DFT results

According to PET-OMat-S (machine-learned potential), Ni2Ti13 (space group P-1) has a mean atomic volume of 16.3 Å³ per atom.

According to r2SCAN+D3(BJ), a neutral H vacancy in H4NI phase III (48-atom cell) has a M_tot per cell of 1 μB and a largest single-site spin moment (m_max) of 0.376 μB.

According to HSE06, a (11-20)-oriented AlLiRb2F6 surface (space group P-3m1) (5.9 Å film) has a surface energy of 0.24 J/m².

According to DD-r2SCANH, a neutral Mg-on-Zn antisite (site 3 of 5) in MgZn5S5Se (space group Cm) (36-atom cell) has a calculated largest energy gap near the Fermi level of 3.658 eV and a calculated energy separation between the highest filled and lowest empty states of 3.658 eV.

At the LDA level, a (11-20)-oriented MoCrCN surface (space group P3m1) (5.6 Å film) shows an electronic density of states near the Fermi level (within about 0.2 eV) of 0.649 states/eV per atom.

According to PET-OMAD-S (machine-learned potential), Pb8Sc5Zr3 (space group Cm) has an isotropic shear modulus μ (Hill approximation) of 22.54 GPa, an E_Hill of 61.29 GPa, a frequency of the highest optical mode at Γ in the computed cell of 201.5 1/cm, a Hill-averaged Poisson ratio of 0.359, a v_L (polycrystal) of 3.338 km/s and a transverse wave speed c_T in a polycrystalline solid of 1.564 km/s.

According to HSE06, a (10-10)-oriented AlIrLu surface (space group P-62m) (17.9 Å film) has a work function Φ of 3.23 eV.

According to PBEsol, a (1 1 0)-oriented GaNi2Sc surface (space group Fm-3m) (6.3 Å film) has an electronic density of states near the Fermi level (within about 0.2 eV) of 0.704 states/eV per atom.

According to HSE06, CsHgInCl6 (space group P312) has a ΔH_f of -1.30 eV/atom.

At the HSE06 level, GaCoRhFe (space group F-43m) shows a calculated band gap of 0.00 eV.

According to PBEsol, the (010) surface of VWAsP (space group Pmn21) (17.1 Å film) has a calculated band gap of 0.00 eV.

According to HSE06, Ni3PdTiZr2P4 (space group Pm) (remark: doubtful: it includes the strain energy of another functional's geometry) has an energy of mixing ΔE_mix (reference states: Zr3PdNi3P4 and Ti3PdNi3P4, both in space group Pm) of 16.23 meV per atom.

According to r2SCAN, As incorporated on the Si sublattice (12-fold site) in Ti10Si7 (space group P-31m) (1 in 14) has a substitution energy of -0.69 eV.

At the PBEsol level, a (0 1 0)-oriented NiCu2O3 surface (space group Pmmn) (4.7 Å film) (remark: not the ground state) shows an electronic density of states near the Fermi level (within about 0.2 eV) of 0.829 states/eV per atom and a degree of spin polarisation around E_F of 12.73 %.

At the HSE12s level, a (11-20)-oriented Ga2Ni2LaMg surface (space group P-3m1) (8.4 Å film) shows an electronic density of states near the Fermi level (within about 0.2 eV) of 0.648 states/eV per atom.

According to optPBE-vdW, LaCN2F (space group Cmcm) has a calculated band gap of 2.76 eV.